First-principles data

At the N12 level, Al3B2N4Sb (R3m) shows an average volume per atom of 10.5 A^3/atom.

At the SCAN0 level, SrPbWO6 (P312) shows a calculated VBM–CBM gap of 3.74 eV.